First-principles data

[PET-MAD-S 1.6+D3(BJ) (machine-learned potential)] trigonal W2S3Se (P3m1, no. 156), N_S center (site 3 of 3), substitution level 1/12: substitutional energy = 1.56 eV